Computed values

AgPt2Ni (R3m, #160)
functional: r2SCAN meta-GGA
computed band-gap energy: 0.00 eV

AuAgI2Cl2 (C2/c, #15)
functional: r2SCAN+rVV10
ΔE_hull: 5 meV atom⁻¹
cohesive energy: 2.44 eV per atom
crystallographic density Dx: 5.90 g/cm3
formation energy per atom including spin-orbit coupling: -0.358 eV per atom

Ga3LaBaO7 (Cmm2, #35)
functional: r2SCAN shifted to the HSE06 gap
refractive index n along [100] at λ = 589 nm: 1.85
index of refraction along b at a wavelength of 589 nm: 1.82
refractive index nc at 589 nm: 1.85

Pd5Se (Cmmm, #65)
functional: r2SCAN meta-GGA
bulk modulus: 162 GPa

Sn2Rh2SrBa (P4mm, #99)
functional: r2SCAN meta-GGA
computed band-gap energy: 0.00 eV

Pd2Sr2Ba (P4/mbm, #127)
functional: r2SCAN meta-GGA
imaginary part of the interband dielectric function at 3 eV: 8.8
imaginary part of the interband dielectric function at 5 eV: 3.1

Ag8GeS6 (Pna21)
functional: r2SCAN meta-GGA
occupied S 3p band center relative to the valence band maximum: -3.13 eV

ZnPt2ScLa (I-4m2, #119)
functional: r2SCAN meta-GGA
wavelength of the dip in reflectivity: 480 nm
minimum reflectance of the dip: 32 %